Computed values

Formula; Space group; Method; Remark; Result; lab value
Ta₃RuN₄; P6̄m2, No. 187; r²SCAN-L; -; mean atomic volume 10.9 Å³ per atom; -
CdHg₃Te₄; Amm2, No. 38; SG4; -; mean atomic volume 34.5 Å³ per atom; -
HfSeTe; P3̄m1, No. 164; HSE06+D3(BJ); without LO-TO splitting; highest-frequency Γ mode without LO–TO splitting 228 cm⁻¹; -
Al₂SiTe; I4̄2d, No. 122; DFT (LDA); -; lowest zone-centre optic mode frequency (negative when imaginary) 70.13 cm⁻¹; -
In₃Al₂AsSb₄; R3m, No. 160; PBEsol0+SOC; -; mean atomic volume 30.4 Å³ per atom; -
Zr2NS; P63/mmc; hybrid DFT (HSE06); -; DOS near E_F (about ±0.2 eV) 0.337 states/eV per atom; -
Sn₂Be₂SSe₃; P3m1, No. 156; DFT (r2SCAN); without LO-TO splitting; highest-frequency Γ mode without LO–TO splitting 524 cm⁻¹; -
CsAgCl₂; R3̄m, No. 166; DFT (PBEsol); -; theoretical band gap 3.79 eV; CsAgCl2 (Cmcm): optical gap = 4.38 eV (powder, indirect, microcrystals grown with NaCl additive (Na/Ag = 0.5), Tauc plot)